Computed values

According to DFT-r2SCAN, Cu$_{6}$Au$_{2}$Ge in No. 10 has a reflectivity (450 nm) of 61 %, a reflectivity (550 nm) of 69 %, a reflectivity (633 nm) of 72 % and a reflectivity (650 nm) of 73 %.
According to DFT-r2SCAN, BeAlH$_{5}$ in No. 15 has an energy above the convex hull of 14 meV atom⁻¹, an atomisation energy per atom of 2.79 eV per atom and a D$_{calc}$ of 1.14 g/cm3.